Q: What does PET-OMAD-S (machine-learned potential) give for Nb3 O9 Pb2 Sn1 in Cmmm (+1.12% shear strain between [100] and [001])?
A: The strain energy per atom is 0.142 meV per atom and the shear stress is 0.320 GPa.

Q: What does vdW-DF-cx give for TaTiW4 in C2/m (+1.6% uniaxial strain along [010])?
A: The density of states within about 0.2 eV of the Fermi energy is 0.689 states/eV per atom.

Q: What does hybrid DFT (HSE06) give for Al4 Ga2 N3 P3 in P3m1?
A: The formation energy from the elements is -0.63 eV/atom.

Task: estimate the hybrid DFT (HSE06) result for KFeP in P4/nmm (at 1.5 GPa).
Answer: density of states within about 0.2 eV of the Fermi energy 0.244 states/eV per atom

Task: estimate the DFT (r2SCAN) result for marcasite-type rhodium pernitride (+1.6% uniaxial strain along [010], other dimensions held).
Answer: mean nearest-neighbour distance 1.571 Å, smallest first-neighbour distance of nitrogen 1.303 Å and longest center-to-vertex distance in the N coordination polyhedron 1.303 Å

Task: estimate the hybrid DFT (HSE06) result for Cd1 Hg2 Mg1 Se4 in P3m1 (P3m1 order with 10% unlike pairs).
Answer: computed energy band gap 0.57 eV

Q: What does r2SCAN+rVV10 give for ZrHf3SSe7 in Cm?
A: The volume is 25.0 Å^3/atom.

Task: estimate the r2SCANh result for As1 Ba1 O6 Sb1 in P-31m.
Answer: computed Eg^dir 4.397 eV

Task: estimate the DFT-PBEsol result for Ni3Cu3Ga2 in Pmmm (-3% biaxial strain in the (010) plane).
Answer: density of states within about 0.2 eV of the Fermi energy 0.395 states/eV per atom, strain energy per atom 17.48 meV per atom and half-trace of the in-plane stress tensor (compression negative) -8.704 GPa

Task: estimate the DFT (r2SCAN) result for Pt3Ag5 in Cmmm (+2.25% shear strain between [100] and [010]).
Answer: density of states within about 0.2 eV of the Fermi energy 0.414 states/eV per atom, strain energy per atom 1.435 meV per atom and shear stress 1.258 GPa

Q: What does rev-vdW-DF2 give for Zr3W3C5 in Cm?
A: The volume is 12.5 Å^3/atom.

Task: estimate the DFT-PBEsol result for Fe2 Nb1 Ni5 in I4/mmm (on the lattice of CrFe2Ni5).
Answer: transverse sound velocity vt of the polycrystalline aggregate 3.397 km/s and Debye temperature (elastic) 513.7 K